First-principles data

1. corundum-type In2O3 (space group R-3c, #167): r2SCAN+U G-modulus 68 GPa, Young's modulus 182 GPa; vs experiment: In2O3 (phase not stated): Young's modulus = 160.03 GPa (film, 298 K, crystallised by plasma bombardment at -800 V bias, on glass, 30 nm indentation depth, nanoindentation)
2. Cu2MgSnS4 (space group I-42m): r2SCAN+rVV10 G-modulus 26 GPa, Young's modulus 69 GPa
3. FeVO4·H2O (space group P-1, #2): r2SCAN+U G-modulus 41 GPa, Young's modulus 102 GPa
4. Ag2Mg2F7 (space group Fd-3m, #227): DFT-r2SCAN G-modulus 32 GPa, Young's modulus 86 GPa
5. Li2NiSn2 (space group I41/amd, #141): DFT-r2SCAN G-modulus 34 GPa, Young's modulus 85 GPa
6. Ni3Sb4O6F6 (space group I-43m, #217): r2SCAN+U G-modulus 37 GPa, Young's modulus 96 GPa
7. Sc5SiSe4 (space group I4/m): DFT-r2SCAN G-modulus 52 GPa, Young's modulus 129 GPa
8. Sr3CaO4 (space group Imm2): DFT-r2SCAN G-modulus 27 GPa, Young's modulus 73 GPa
9. Zr2NbC (space group C2/m, #12): DFT-r2SCAN G-modulus 48 GPa, Young's modulus 129 GPa
10. Ba2As (space group R-3m, #166): r2SCAN+rVV10 G-modulus 7 GPa, Young's modulus 17 GPa
11. CaScRh2 (space group P4/mmm, #123): DFT-r2SCAN G-modulus 42 GPa, Young's modulus 111 GPa
12. beta-GeSe2 (space group P21/c, #14): r2SCAN+rVV10 G-modulus 10 GPa, Young's modulus 24 GPa; vs experiment: GeSe2 (amorphous): shear modulus = 10 GPa, Young's modulus = 27.5 GPa
13. Hf3Ga3C (space group Fd-3m, #227): DFT-r2SCAN G-modulus 72 GPa, Young's modulus 185 GPa
14. LaIrGeSi2 (space group I4mm, #107): DFT-r2SCAN G-modulus 66 GPa, Young's modulus 169 GPa
15. ScHfSn (space group P4/nmm, #129): DFT-r2SCAN G-modulus 39 GPa, Young's modulus 102 GPa
16. ReIr (space group P-6m2, #187): DFT-r2SCAN G-modulus 222 GPa, Young's modulus 562 GPa
17. BeSiSbP (space group Cc): DFT-r2SCAN G-modulus 59 GPa, Young's modulus 141 GPa
18. Ba3OsO7 (space group P4/mbm, #127): DFT-r2SCAN G-modulus 37 GPa, Young's modulus 96 GPa
19. TiRhZn (space group P-3m1, #164): DFT-r2SCAN G-modulus 50 GPa, Young's modulus 137 GPa
20. wurtz-stannite Cu2ZnSiS4: DFT-r2SCAN G-modulus 38 GPa, Young's modulus 101 GPa
21. MgZrNi4 (space group F-43m, #216): DFT-r2SCAN G-modulus 78 GPa, Young's modulus 201 GPa
22. RbTlTiO3 (space group Pnma, #62): r2SCAN+rVV10 G-modulus 16 GPa, Young's modulus 40 GPa
23. WSi (space group P4/nmm, #129): DFT-r2SCAN G-modulus 181 GPa, Young's modulus 440 GPa
24. ScFe4Ga4Al4 (space group I4/mmm, #139): DFT-r2SCAN G-modulus 79 GPa, Young's modulus 191 GPa
25. ullmannite-type IrSbSe: DFT-r2SCAN G-modulus 90 GPa, Young's modulus 223 GPa
26. LiCrTiO4 (space group P4322, #95): r2SCAN+U G-modulus 77 GPa, Young's modulus 195 GPa
27. Nb2Te (space group P4/nmm): DFT-r2SCAN G-modulus 28 GPa, Young's modulus 71 GPa
28. SrV2(P2O7)2 (space group P-1, #2): r2SCAN+U G-modulus 40 GPa, Young's modulus 101 GPa
29. TaW7 (space group P4/mmm, #123): DFT-r2SCAN G-modulus 147 GPa, Young's modulus 381 GPa
30. IrIn5 (space group I4/mcm, #140): DFT-PBEsol G-modulus 25 GPa, Young's modulus 69 GPa
31. Mg2CdN2 (space group I4/mmm, #139): DFT-r2SCAN G-modulus 54 GPa, Young's modulus 139 GPa
32. Ag2HgGeSeS3 (space group Pc): r2SCAN+rVV10 G-modulus 13 GPa, Young's modulus 36 GPa